Computed values

Q: What does r2SCAN give for PdIrMo2 (Pmm2, No. 25)?
A: The resistivity–mean free path product along the worst axis is 12.1 ×10⁻¹⁶ Ω m².

Q: What does r2SCAN give for Y2Mg3Ga4 (Cmce)?
A: The resistivity–mean free path product along the worst axis is 33.7 ×10⁻¹⁶ Ω m².

Task: estimate the r2SCAN result for SnAu3La2 (Pmm2, No. 25).
Answer: resistivity–mean free path product along the worst axis 36.3 ×10⁻¹⁶ Ω m²

Q: What does r2SCAN give for WPtAu (P4/nmm)?
A: The resistivity–mean free path product along the worst axis is 26.1 ×10⁻¹⁶ Ω m².

Q: What does r2SCAN give for Ta3AsS3 (P63/m)?
A: The resistivity–mean free path product along the worst axis is 97.4 ×10⁻¹⁶ Ω m².

Task: estimate the r2SCAN result for Pt3Ca5 (I4/mcm, No. 140).
Answer: resistivity–mean free path product along the worst axis 38.9 ×10⁻¹⁶ Ω m²

Task: estimate the r2SCAN result for Zr2Ti2N3 (C2/m).
Answer: resistivity–mean free path product along the worst axis 18.3 ×10⁻¹⁶ Ω m²

Task: estimate the r2SCAN result for InNi9La2 (Cmmm, No. 65).
Answer: resistivity–mean free path product along the worst axis 20.0 ×10⁻¹⁶ Ω m² and charge-current spin polarization Pj 17 %

Q: What does r2SCAN give for Ni2Co4La3 (C2/m, No. 12)?
A: The resistivity–mean free path product along the worst axis is 51.4 ×10⁻¹⁶ Ω m².

Q: What does r2SCAN give for ZnPtCa3 (P2_1/c, No. 14)?
A: The resistivity–mean free path product along the worst axis is 30.9 ×10⁻¹⁶ Ω m².

Q: What does r2SCAN give for Ca5MgNi4 (C2/m)?
A: The resistivity–mean free path product along the worst axis is 29.7 ×10⁻¹⁶ Ω m².

Task: estimate the r2SCAN result for Hf12TiAl3 (P4/mmm).
Answer: resistivity–mean free path product along the worst axis 28.4 ×10⁻¹⁶ Ω m²

Task: estimate the r2SCAN result for Ga2Zn10Mg (Fmmm, No. 69).
Answer: resistivity–mean free path product along the worst axis 14.1 ×10⁻¹⁶ Ω m²

Task: estimate the r2SCAN result for HfTi2Pd4As4 (Pm).
Answer: resistivity–mean free path product along the worst axis 167 ×10⁻¹⁶ Ω m²

Task: estimate the r2SCAN result for ZnNi12Ti3 (P4/mmm, No. 123).
Answer: resistivity–mean free path product along the worst axis 98.8 ×10⁻¹⁶ Ω m² and charge-current spin polarization Pj 2 %

Task: estimate the r2SCAN result for Sr2PtGa2 (C2/m).
Answer: resistivity–mean free path product along the worst axis 54.1 ×10⁻¹⁶ Ω m²

Task: estimate the r2SCAN result for PtPd4Ti5 (P4/mmm, No. 123).
Answer: resistivity–mean free path product along the worst axis 10.7 ×10⁻¹⁶ Ω m²

Q: What does r2SCAN give for Ni12Ti3Sb (P4/mmm, No. 123)?
A: The resistivity–mean free path product along the worst axis is 104 ×10⁻¹⁶ Ω m².

Q: What does r2SCAN give for SrCa3Ag8 (R3m)?
A: The resistivity–mean free path product along the worst axis is 17.0 ×10⁻¹⁶ Ω m².

Q: What does r2SCAN give for AgMg3Sc2 (Pmm2, No. 25)?
A: The resistivity–mean free path product along the worst axis is 18.0 ×10⁻¹⁶ Ω m² and the charge-current spin polarization Pj is 11 %.

Task: estimate the r2SCAN result for Sc2Y2Si2O (I4/mmm, No. 139).
Answer: resistivity–mean free path product along the worst axis 36.3 ×10⁻¹⁶ Ω m² and charge-current spin polarization Pj 43 %

Q: What does r2SCAN+rVV10 give for PaLaRb2S4 (P2/m, No. 10)?
A: The resistivity–mean free path product along the worst axis is 593 ×10⁻¹⁶ Ω m².

Task: estimate the r2SCAN result for RuRhSe4 (P2_1/c, No. 14).
Answer: resistivity–mean free path product along the worst axis 30.3 ×10⁻¹⁶ Ω m²

Q: What does r2SCAN give for Bi2CuTi8 (C2/m, No. 12)?
A: The resistivity–mean free path product along the worst axis is 49.7 ×10⁻¹⁶ Ω m².

Q: What does r2SCAN give for Zr12HfMg3 (P4/mmm, No. 123)?
A: The resistivity–mean free path product along the worst axis is 32.3 ×10⁻¹⁶ Ω m².

Q: What does r2SCAN give for In2PtPd (P4/mmm, No. 123)?
A: The resistivity–mean free path product along the worst axis is 10.7 ×10⁻¹⁶ Ω m².

Q: What does r2SCAN give for InZn2Y8 (C2/m, No. 12)?
A: The resistivity–mean free path product along the worst axis is 47.5 ×10⁻¹⁶ Ω m².

Task: estimate the r2SCAN result for PtSmGe2 (Immm, No. 71).
Answer: resistivity–mean free path product along the worst axis 43.1 ×10⁻¹⁶ Ω m²

Q: What does r2SCAN give for Sn3InSc2 (I4_1/amd, No. 141)?
A: The resistivity–mean free path product along the worst axis is 44.3 ×10⁻¹⁶ Ω m².

Q: What does r2SCAN give for Hf2Fe2Ge2C (C2/m)?
A: The resistivity–mean free path product along the worst axis is 37.8 ×10⁻¹⁶ Ω m².

Q: What does r2SCAN give for Y2MnIr4P3 (P-4m2)?
A: The resistivity–mean free path product along the worst axis is 45.7 ×10⁻¹⁶ Ω m².

Q: What does r2SCAN give for Al3Cu7 (C2/m, No. 12)?
A: The resistivity–mean free path product along the worst axis is 9.52 ×10⁻¹⁶ Ω m².